{"compound": "(10-10)-oriented Na₂ThF₆ surface", "space_group": "P321", "system": "20.7 Å film", "method": "DFT (PBEsol)", "electron affinity [eV]": 1.31}